DFT results

Task: estimate the r2SCAN-D4//ωB97X-D3(BJ) result for the gas-phase dissociation GaH2Me → GaHMe + H (remark: not checked against measurements).
Answer: bond strength (BDE, 0 K) 3.31 eV

Task: estimate the LDA result for vacancy-compensated Sr-doped Pca2₁ Hf0.5Zr0.5O2, Sr on 3.12% of cation sites and vacancies on 1.56% of O sites (Zr16Hf15SrO63 SQS (one configuration), (111) film, in-plane strain +1% biaxial, single domain, long axis labelled 1, polarization axis labelled 3 with its sense taken from the fluorite parent) (remark: not checked against measurements).
Answer: C11 371 GPa, C22 377 GPa, C33 371 GPa, C23 125 GPa, C13 121 GPa and C12 149 GPa

Q: What does HSE06 on r2SCAN geometries (VASP) give for Si on C's site at the intrinsic stacking fault on (111) in C (Fd-3m) (charge 0, relative to its site in the bulk) (remark: not checked against measurements)?
A: The relative energy of the site with local hexagonal stacking at a distance of 0.3 Å from the middle of the fault is -0.389 eV and the relative energy of the site with local hexagonal stacking at a distance of 1.8 Å from the middle of the fault is -0.182 eV.

Task: estimate the ωB97M-V/SMD//B3LYP-D4 with 12 explicit outer waters result for the reaction [Sn(H2O)5]²⁺ + HPO4²⁻ ⇌ [Sn(HPO4)(H2O)3] + 2 H2O in aqueous solution (ligand, in any protonation state: phosphate) (remark: this method missed its lab check; the method's mean absolute error on like measurements is 1.8 log units).
Answer: base-10 logarithm of the binding constant K at 25 °C 4.0 and standard free energy of reaction (ΔG°_r, 25 °C) -22.7 kJ/mol